DFT results

- NaCuSnS3 (sodium copper tin sulfide) (#11): r2SCAN shifted to the HSE06 gap 589 nm absorption coefficient due to k-conserving transitions 10 per μm
- Y2SiI2 (#164): r2SCAN+rVV10 shifted to the HSE06 gap 589 nm absorption coefficient due to k-conserving transitions 30 per μm